First-principles data

Compound, System, Theory, Remark, Result
otherwise H-covered diamond(001)-2×1, "reaction CH3* → CH2* + H* (decomposition of an adsorbed fragment; the group's H moves to a surface C atom that is bonded to its site) at the two atoms of one dimer (C-CH3 and bare C), cell cross-section 1.01 nm² parallel to the surface", transition-state theory on HSE06-D3(BJ)//r²SCAN+rVV10, r2SCAN+rVV10 missed its lab check on barriers, log10(k/s⁻¹) at 700 °C 5.0; log10(k/s⁻¹) at 900 °C 6.3; log10(k/s⁻¹) at 1100 °C 7.3
one added water molecule (whole or as two hydroxyls) in amorphous In-Ga oxide (In:Ga = 1:5), "at a site beside a void where it rests at charge 0 as two hydroxyls, with O bonded to Ga at 1.89 Å, In at 2.20 Å, Ga at 2.26 Å, and O bonded to Ga at 1.93 Å, Ga at 1.94 Å", r2SCAN meta-GGA, "a learned potential made the glass; not checked against measurements, and a related check on crystals missed; one site in one model", energy change on splitting the molecule into two hydroxyl groups -0.67 eV
hydrogen–platinum neutral-atom pair in isolation, for the lowest-energy unrestricted determinant found, scalar-relativistic r²SCAN, -, 2M_S at R = 1.3 Å 1
(111)-oriented bixbyite-phase In2O3 with HF adsorbed on its previously bare surface at an areal density of 0.6 nm⁻², simulation cell with a 1.78 nm² cross-section parallel to the surface, r²SCAN+rVV10, -, "E_vac(modified) − E_vac(unmodified), each relative to the potential deep in the slab -0.13 eV"
α-cristobalite SiO2(101) with 4.9 F per nm², "ligand transfer F* + SiCl2(CH3)2 → Cl* + SiFCl(CH3)2, which hands Cl to a top Si atom (originally bonded to 3 O and 1 F), 1.63 nm² cell", r²SCAN+rVV10, -, new chlorine–silicon bond length in the product 2.01 angstrom
wurtzite CdS, "titanium interstitial, at the chemical-potential limit giving the lowest formation energy, Δμ(Ti) = -1.84 eV (elemental reference)", r²SCAN+rVV10 with HSE06 band edges, a lower state may be missing; an unsure finite-size correction; not checked against measurements, E_form at the VBM (q = +4) -1.41 eV; E_form at the VBM (q = +3) -1.53 eV
SiH3SiH2SiH2 adsorbed on Si-terminated TiSi2(111) (Strukturbericht C54), -, rev-vdW-DF2, -, "shortest Si(adsorbate)–Si(surface) bond length 2.38 angstrom; d(Si_ads–Ti_surf), shortest 2.79 angstrom; d(H_ads–Si_surf), shortest 1.83 angstrom; d(H_ads–Ti_surf), shortest 1.85 angstrom; max. Si-H bond length (adsorbate) 1.80 angstrom; longest Si–Si bond in the adsorbed species 2.36 angstrom"
zinc atom replacing molybdenum in a free-standing 2H-MoTe2 monolayer, -, HSE06 hybrid DFT, the defect holds the carrier little better than the perfect sheet does; a charge is only barely stable; such values missed their lab check, ε(-1/-2) − E_v 1.47 eV; E_c − ε(-1/-2) 0.09 eV; (-1/-2) charge transition level relative to the vacuum level -3.74 eV
dissociation of adsorbed SiIN(CH3)2 into SiN(CH3)2* and I* on Si-terminated t-WSi2(112) (tetragonal), -, rev-vdW-DF2, -, "r(Si···I) of the scissile bond in the transition structure 2.68 angstrom; rigid-slab imaginary frequency at the first-order saddle point, given as a positive number 27 cm^-1; net Bader charge of the adsorbate at the transition state -0.48 e; change in forward activation energy on including zero-point energy -0.01 eV"
clean AlN(10-10) slab, "C atom (bonded to H and 2 C; one of 3 alike) of intact adsorbed RuCp2, 1.08 nm⁻² coverage", HSE06 ΔSCF on r²SCAN+rVV10 geometries, "not checked against measurements; partly dissociated, with a bond stretched by over 18%", "core-level C 1s binding-energy shift (relative to C bonded to H, 2 C and Ru in gaseous RuCp2) -0.48 eV"
F⁻ + NbCl⁺ ion-pair channel of gas-phase NbFCl under electron impact, -, B2GP-PLYP-D3(BJ)//ωB97X-D3(BJ), not checked against measurements, "E_th (thermochemical, 0 K) 10.28 eV"
clean (0001) surface of Ru, "reaction NMe2* + H* → HNMe2 (ligand's removal by adsorbed hydrogen; following HNMe2 → NMe2* + H*), cell cross-section 1.01 nm² parallel to the surface", r²SCAN+rVV10, -, ZPVE correction to the activation barrier -0.09 eV; zero-point energy correction to the reaction energy to the separated products 0.15 eV